DFT results

* NiAs-type PtSn, lutetium substitutional on platinum (LuPt), substitution level 1/16: HSE (remark: doubtful) substitution energy E_sub 1.68 eV
* Cd8Se3Te5 (space group Cm), zinc substitutional on cadmium (ZnCd) (site 5 of 5), substitution level 1/16: HSE calculated largest energy gap near the Fermi level 1.380 eV, calculated energy gap between occupied and unoccupied states 1.380 eV
* Mg2Zn3SSe4 (space group Cm), (010) surface, 8.1 Å film: GGA-PBEsol ionization energy 6.00 eV
* rock-salt AgF (space group Fm-3m), (001) surface, 4.9 Å film: r²SCAN CBM depth below vacuum 5.33 eV
* Ba3SrCd4Sb4Br4 (space group Pm): PET-MAD-S 1.6 (machine-learned potential) θ_D^el 166.7 K
* Au2Sn (space group I4/mmm), (101) surface, 6.8 Å film: SOGGA (remark: doubtful) work function 4.38 eV
* Mo3B4 (space group Immm): GGA-PBEsol formation energy per atom -0.49 eV per atom
* Cr4InGeC2 (space group P-6m2): GGA-PBEsol density of states N(E) averaged over approximately E_F ± 0.4 eV 0.972 states/eV per atom
* Ag2CrGaF8 (space group Cmmm), (010) surface, 7.6 Å film: HSE average nearest-neighbor distance 1.979 Å, film thickness (nucleus to nucleus) 6.502 Å, minimum nearest-neighbour distance 1.841 Å
* Cd8S3Se5 (space group P3m1), antimony substitutional on selenium (SbSe) (site 2 of 5), substitution level 1/15: vdW-DF-cx (remark: doubtful: it includes the strain energy of another functional's geometry) substitution energy E_sub 2.21 eV
* Ca5Bi3O12 (space group P-62m), neutral bismuth vacancy defect (VBi), 40-atom simulation cell: LDA density of states N(E) averaged over approximately E_F ± 0.4 eV 0.272 states/eV per atom
* Mo3ReS5Se3 (space group Cm), neutral S vacancy (site 1 of 5), 24-atom cell, from the pure elements: vdW-DF2 (remark: doubtful: it includes the strain energy of another functional's geometry) formation energy 2.68 eV
* CuZn15 (space group P-6m2), neutral zinc vacancy defect (VZn) (site 3 of 5), 48-atom simulation cell: r²SCAN average outward displacement of the defect's nearest neighbors -0.060 Å, maximum host-atom displacement 0.119 Å
* YbBi2O4Cl (space group P4/mmm), neutral native chlorine interstitial (Cl_i), 32-atom simulation cell: GGA-PBEsol (remark: doubtful: the average over energy may be far from the value at the Fermi level itself, and can even change the other way) density of states N(E) averaged over approximately E_F ± 0.4 eV 0.407 states/eV per atom
* gallium tantalate (space group Pna2_1), (010)-oriented surface, d_slab = 13.9 Å: GGA-PBEsol ionization energy 8.02 eV
* Ru3RhPt2 (space group P3m1): HSE03 calculated energy band gap 0.00 eV
* MgCd4Zn3S8 (space group Cm): SevenNet-l3i5 (machine-learned potential) formation energy per atom -0.78 eV per atom
* Pd9AgBi2 (space group P4/mmm), cobalt substitutional on palladium (CoPd) (site 2 of 4), substitution level 1/18: GGA-PBEsol substitution energy E_sub 1.30 eV
* Fe2Co3 (space group I4/mmm), iridium substitutional on cobalt (IrCo) (8-fold site), substitution level 1/15: PBEsol+DMFT largest paramagnetic-state d-shell local moment at long times 2.289 μ_B, max. instantaneous d moment 2.612 μ_B
* copper tungstate (space group P2_1/c): GGA-PBEsol (remark: not the ground state) calculated energy band gap 0.00 eV [observed: CuWO4 (P-1): band gap 2.25 eV]
* Mn5Fe2 (space group C2/c), (001)-oriented surface, d_slab = 12.5 Å: GGA-PBEsol (remark: doubtful) surface energy γ 3.66 J/m²
* Cs2OsO2Cl4 (space group I4/mmm), (100)-oriented surface, d_slab = 3.6 Å: r²SCAN surface energy γ 0.16 J/m²
* Au4InSi (space group P-1), (100)-oriented surface, d_slab = 13.4 Å: GGA-PBEsol calculated energy band gap 0.00 eV
* MnNi4Si6 (space group I-42m): PBEsol+DMFT largest paramagnetic-state d-shell local moment at long times 3.498 μ_B, max. instantaneous d moment 3.650 μ_B
* YPtAg2 (space group I4/mmm): PET-OMAD-S (machine-learned potential) lowest ω_opt(Γ) (< 0 if imaginary) 85.51 cm⁻¹
* ZrAu2, (100)-oriented film, approx. thickness 7 Å, Cu instead of the outermost Au: HSE density of states N(E) averaged over approximately E_F ± 0.2 eV 0.378 states/eV per atom, spin polarization near E_F 45.29 %, maximum local spin moment 0.597 μ_B
* SrCa5HfO8 (space group Immm): HSE (remark: doubtful: it includes the strain energy of another functional's geometry) mixing enthalpy with respect to Fm-3m Sr6HfO8 and Fm-3m Ca6HfO8 14.01 meV/atom
* MoTlOI4 (space group C2), sheet, 1 layer: rVV10 (remark: not the ground state) harmonic average of the effective mass of holes over crystal directions 1.326 mₑ, maximum local spin moment 0.492 μ_B
* Co2ZrSi2 (space group I4/mmm), Sc substituting for Co, 1 in 10: r²SCAN density of states N(E) averaged over approximately E_F ± 0.4 eV 0.505 states/eV per atom
* CaO3, (010)-oriented film, approx. thickness 9 Å, Se instead of the outermost O: r²SCAN calculated energy band gap 2.17 eV
* CaAg2GaS4 (space group I-42m), (100) surface, 16.9 Å film: GGA-PBEsol density of states N(E) averaged over approximately E_F ± 0.2 eV 0.321 states/eV per atom
* zircon-type hafnium silicate, cadmium substitutional on silicon (CdSi), substitution level 1/6: DSH (remark: doubtful) calculated largest energy gap near the Fermi level 4.157 eV [observed: undoped HfSiO4 (amorphous): band gap 6.0 eV]